Calculated properties

HISS gives interstitial O near the interface of HfSiO4 on Si(001) (7.1 Å into the amorphous HfSiO4 from interface 2, the lower (001) face of Si against HfSiO4, bonded to 1 Hf + 1 O at charge 0, bonded to 1 Hf + 1 Si at charge -2) (remark: one site in one model; one charge is only metastable; the same calculation in HSE06 missed its lab check) a 0/-2 trap level above the silicon valence band edge of -1.38 eV. TASK predicts that an O vacancy with added H and NH2 near the interface of SiO2 on Si(001) (model 2) (0.8 Å into the Si from interface 1) (remark: one site in one model; a metastable level in HSE06; a lower structure may be missing; the same calculation in HSE06 missed its lab check) has a +2/+1 trap level above the silicon valence band edge of 0.13 eV.